Calculated properties

Calculations on gaseous i-C3F7CN (name: heptafluoroisobutyronitrile) with B2GP-PLYP-D3(BJ)//ωB97X-D3(BJ) (remark: not checked against measurements) yield an adiabatic electron affinity EA_ad (pronounced bond stretching in the anion) of 1.25 eV and a vertical detachment energy of the anion (strongly elongated geometry) of 3.76 eV.